At the DFT (r2SCAN) level, Pt₂Cu₅B [No. 55] shows an occupation n_5d per Pt atom of 9.0, a band center ε_5d − EF of occupied Pt states of -4.38 eV, an occupation n_3d per Cu atom of 9.8, a band center ε_3d − EF of occupied Cu states of -2.91 eV, an occupation n_2p per B atom of 2.6 and a band center ε_2p − EF of occupied B states of -5.50 eV.

According to r²SCAN+rVV10, RbKNbCl₆ [No. 163] has an occupation n_4p per Rb atom of 6.0, a DOS-weighted average of E − E_VBM over occupied Rb 4p states of -10.91 eV, an occupation n_3p per K atom of 6.0, a DOS-weighted average of E − E_VBM over occupied K 3p states of -13.63 eV, an occupation n_4d per Nb atom of 3.5 and an occupation n_3p per Cl atom of 5.5.

According to DFT (r2SCAN), ZrIrGa [No. 189] has an occupation n_4p per Ga atom of 2.3 and a band center ε_4p − EF of occupied Ga states of -3.26 eV.

According to r²SCAN+U+rVV10, RbCaMn₂Br₈ [No. 147] has an occupation n_4p per Rb atom of 6.0, a band center ε_4p − EF of occupied Rb states of -9.65 eV, an occupation n_3d per Mn atom of 5.2, a band center ε_3d − EF of occupied Mn states of -3.09 eV, an occupation n_4p per Br atom of 5.6 and a band center ε_4p − EF of occupied Br states of -1.62 eV.

At the r²SCAN+rVV10 level, Sr₂MgAs₂ [No. 72] shows an occupation n_4s per As atom of 1.8, a DOS-weighted average of E − E_VBM over occupied As 4s states of -9.58 eV, an occupation n_4p per As atom of 5.0 and a DOS-weighted average of E − E_VBM over occupied As 4p states of -1.42 eV.

According to r²SCAN+rVV10, ordered Cs₀.₂₅K₀.₇₅Br [No. 65] has an occupation n_5p per Cs atom of 6.0, a DOS-weighted average of E − E_VBM over occupied Cs 5p states of -6.19 eV, an occupation n_3p per K atom of 6.0, a DOS-weighted average of E − E_VBM over occupied K 3p states of -11.60 eV, an occupation n_4p per Br atom of 5.8 and a DOS-weighted average of E − E_VBM over occupied Br 4p states of -0.49 eV.

At the DFT (r2SCAN) level, Y₃MgRu [No. 69] shows an occupation n_4d per Y atom of 2.1, a band center ε_4d − EF of occupied Y states of -1.53 eV, an occupation n_4d per Ru atom of 7.5 and a band center ε_4d − EF of occupied Ru states of -2.00 eV.

At the DFT (r2SCAN) level, Hf₂Fe₂Ir₂GaAl [No. 115] shows an occupation n_4s per Ga atom of 1.1, a DOS-weighted average of E − E_VBM over occupied Ga 4s states of -7.84 eV, an occupation n_4p per Ga atom of 2.4, a DOS-weighted average of E − E_VBM over occupied Ga 4p states of -4.01 eV, an occupation n_3p per Al atom of 2.4 and a DOS-weighted average of E − E_VBM over occupied Al 3p states of -3.92 eV.

According to DFT (r2SCAN), La₂Ti₂O₅S₂ [No. 139] has an occupation n_5d per La atom of 1.5, a DOS-weighted average of E − E_VBM over occupied La 5d states of -3.19 eV, an occupation n_4f per La atom of 0.2, a DOS-weighted average of E − E_VBM over occupied La 4f states of -1.88 eV, an occupation n_3d per Ti atom of 2.0 and a DOS-weighted average of E − E_VBM over occupied Ti 3d states of -4.35 eV.

At the r²SCAN+rVV10 level, Ac₃AuSiS₇ [No. 173] shows an occupation n_3p per S atom of 4.6 and a DOS-weighted average of E − E_VBM over occupied S 3p states of -2.40 eV.

At the DFT (r2SCAN) level, Ba₂AuIn₄Ge₃ [No. 115] shows an occupation n_5p per In atom of 2.1, a band center ε_5p − EF of occupied In states of -3.65 eV, an occupation n_4s per Ge atom of 1.5, a band center ε_4s − EF of occupied Ge states of -8.48 eV, an occupation n_4p per Ge atom of 3.1 and a band center ε_4p − EF of occupied Ge states of -3.03 eV.

According to r²SCAN+rVV10, C₂₈H₃₄N₄O₂ [No. 2] has an occupation n_2p per C atom of 2.8, a DOS-weighted average of E − E_VBM over occupied C 2p states of -5.66 eV, an occupation n_1s per H atom of 0.7, a DOS-weighted average of E − E_VBM over occupied H 1s states of -6.16 eV, an occupation n_2p per O atom of 4.7 and a DOS-weighted average of E − E_VBM over occupied O 2p states of -4.06 eV.

At the r²SCAN+rVV10 level, C₈H₁₄B₂F₈N₂ [No. 14] shows an occupation n_2p per N atom of 3.1, a DOS-weighted average of E − E_VBM over occupied N 2p states of -5.74 eV, an occupation n_2p per F atom of 5.6 and a DOS-weighted average of E − E_VBM over occupied F 2p states of -2.16 eV.

According to DFT (r2SCAN), Mn₃PdPt₁₂ [No. 123] has an occupation n_3d per Mn atom of 5.5, a band center ε_3d − EF of occupied Mn states of -2.86 eV, an occupation n_4d per Pd atom of 9.3, a band center ε_4d − EF of occupied Pd states of -2.72 eV, an occupation n_5d per Pt atom of 9.0 and a band center ε_5d − EF of occupied Pt states of -3.42 eV.

According to DFT (r2SCAN), Y₂ScZnN [No. 123] has an occupation n_4d per Y atom of 2.1, a band center ε_4d − EF of occupied Y states of -1.81 eV, an occupation n_3d per Sc atom of 1.7, a band center ε_3d − EF of occupied Sc states of -1.89 eV, an occupation n_3d per Zn atom of 9.9 and a band center ε_3d − EF of occupied Zn states of -6.62 eV.

According to DFT (r2SCAN), MnIrPt₁₄ [No. 38] has an occupation n_3d per Mn atom of 5.5, a band center ε_3d − EF of occupied Mn states of -2.88 eV, an occupation n_5d per Ir atom of 7.9, a band center ε_5d − EF of occupied Ir states of -3.22 eV, an occupation n_5d per Pt atom of 8.9 and a band center ε_5d − EF of occupied Pt states of -3.47 eV.

At the r²SCAN+rVV10 level, CsYIn2Cl6 [R3] shows an occupation n_5p per Cs atom of 6.0, a DOS-weighted average of E − E_VBM over occupied Cs 5p states of -7.20 eV, an occupation n_4d per Y atom of 1.6, an occupation n_5s per In atom of 1.9, a DOS-weighted average of E − E_VBM over occupied In 5s states of -1.88 eV and an occupation n_5p per In atom of 0.8.

According to DFT (r2SCAN), V₆MnFe [No. 123] has an occupation n_3d per V atom of 4.0, a band center ε_3d − EF of occupied V states of -1.52 eV, an occupation n_3d per Mn atom of 5.9, a band center ε_3d − EF of occupied Mn states of -1.98 eV, an occupation n_3d per Fe atom of 6.8 and a band center ε_3d − EF of occupied Fe states of -2.36 eV.

At the DFT (r2SCAN) level, YIrGa4 [Pmma] shows an occupation n_4d per Y atom of 2.1, a band center ε_4d − EF of occupied Y states of -3.14 eV, an occupation n_5d per Ir atom of 8.0, a band center ε_5d − EF of occupied Ir states of -3.91 eV, an occupation n_4s per Ga atom of 1.0 and a band center ε_4s − EF of occupied Ga states of -7.32 eV.

According to DFT (r2SCAN), Na2BaSi4 [Ima2] has an occupation n_5p per Ba atom of 6.0, a DOS-weighted average of E − E_VBM over occupied Ba 5p states of -13.40 eV, an occupation n_3p per Si atom of 3.1 and a DOS-weighted average of E − E_VBM over occupied Si 3p states of -2.19 eV.

According to DFT (r2SCAN), Nb₃Ga₂C [No. 213] has an occupation n_4d per Nb atom of 4.1, a band center ε_4d − EF of occupied Nb states of -2.90 eV, an occupation n_4s per Ga atom of 0.9, a band center ε_4s − EF of occupied Ga states of -7.83 eV, an occupation n_4p per Ga atom of 2.3 and a band center ε_4p − EF of occupied Ga states of -3.81 eV.

According to DFT (r2SCAN), TiCoBeGa [No. 216] has an occupation n_3d per Ti atom of 3.0, a DOS-weighted average of E − E_VBM over occupied Ti 3d states of -1.89 eV, an occupation n_3d per Co atom of 7.9, a DOS-weighted average of E − E_VBM over occupied Co 3d states of -1.70 eV, an occupation n_4s per Ga atom of 0.9 and a DOS-weighted average of E − E_VBM over occupied Ga 4s states of -7.85 eV.

According to DFT (r2SCAN), La₃Pd₄Cu₄ [No. 71] has an occupation n_5d per La atom of 2.2, a band center ε_5d − EF of occupied La states of -2.50 eV, an occupation n_4f per La atom of 0.2, a band center ε_4f − EF of occupied La states of -2.28 eV, an occupation n_4d per Pd atom of 9.3 and a band center ε_4d − EF of occupied Pd states of -2.98 eV.

At the DFT (r2SCAN) level, Gd₂Zn₁₇ [No. 166] shows an occupation n_5d per Gd atom of 3.2, a band center ε_5d − EF of occupied Gd states of -2.14 eV, an occupation n_4f per Gd atom of 7.0, a band center ε_4f − EF of occupied Gd states of -5.49 eV, an occupation n_3d per Zn atom of 10 and a band center ε_3d − EF of occupied Zn states of -7.75 eV.